Computed values

CaLiSeCl [R3m] was studied in DD-PBE0, where its calculated VBM–CBM gap equals 5.11 eV.
NaAg4Br5 [I4/mmm] was studied in DFT-PBEsol, where its calculated VBM–CBM gap equals 0.68 eV.
Within DFT-PBEsol, Zr3CuZn2 [P4/mmm] is found to have a calculated VBM–CBM gap of 0.00 eV.
Al$_2$GaInN$_4$ [P$\bar{4}$2m] (+2.4% biaxial (110) strain at constant perpendicular cell length) was studied in DFT (LDA), where its calculated VBM–CBM gap equals 1.71 eV.
Within r2SCAN0+SOC, Sr3BSbO3 [P63/mmc] is found to have a calculated VBM–CBM gap of 3.61 eV.
Within r2SCAN+SOC, CuPdRhZr [Pmmm] is found to have a calculated VBM–CBM gap of 0.00 eV.
Within DFT-r2SCAN, SnInSr [P6$_3$mc] is found to have a calculated VBM–CBM gap of 0.00 eV.
Within r2SCAN+SOC, SnHf$_3$ [P6$_3$/mmc] is found to have a calculated VBM–CBM gap of 0.00 eV.
Within DFT-HSE06, OsVLiGe [F$\bar{4}$3m] is found to have a calculated VBM–CBM gap of 0.88 eV.
Within TPSS, beta-cristobalite SiO$_2$ [I$\bar{4}$2d] (+3% shear deformation between [110] and [001]) is found to have a calculated VBM–CBM gap of 6.00 eV. Experimentally, unstrained SiO2 (amorphous, fused silica) has a band gap of 9.0 eV (298 K).
LaAs$_2$ [P2$_1$/m] was studied in HSEsol, where its calculated VBM–CBM gap equals 0.00 eV.
Within DFT-HSE06, RbPSSe$_2$ [Immm] is found to have a calculated VBM–CBM gap of 2.26 eV.
LaTeCl [P6$_3$mc] was studied in LDA (VWN), where its calculated VBM–CBM gap equals 2.08 eV.
2H-SiC (uniaxial [11$\bar{2}$0] strain of +1%) was studied in DFT-PBEsol, where its calculated VBM–CBM gap equals 2.12 eV. Measurements on unstrained SiC (2H, P63mc) find a band gap of 3.3 eV.
Within HISS, Al$_3$AuZr$_2$ [R$\bar{3}$m] is found to have a calculated VBM–CBM gap of 0.00 eV.
Within DFT-HSE06, NiCo$_2$W [I4/mmm] is found to have a calculated VBM–CBM gap of 0.00 eV.